DFT results

Ga–P bond scission in Ga(OH)2(H2O)-PH2, a molecular model of GaP, via acidic hydrolysis with H3O⁺ in water (extra explicit H2O: 4, etchant: 1 mol/L, reaction type: hydrolysis) was studied in ωB97M-V/SMD//B3LYP-D4 (remark: this method missed its lab check; includes the metal's uptake of water; the metal may hold too few waters), where its free energy of the intermediate with respect to the isolated reactants at 25 °C (bond unbroken, no new group on the metal center except water) equals -6.2 kJ/mol.